Calculations on PdRb4 (P-3m1) with r²SCAN+rVV10 yield a shear modulus of 2 GPa and a Young's modulus of 4 GPa.
Calculations on K3C4S (P3m1) with r²SCAN+rVV10 yield a shear modulus of 26 GPa and a Young's modulus of 64 GPa.
Calculations on CuRuSe4 (P21/c) with r2SCAN yield a shear modulus of 58 GPa and a Young's modulus of 147 GPa.
Calculations on PdMnMg (P4/mmm) with r2SCAN yield a shear modulus of 36 GPa and a Young's modulus of 94 GPa.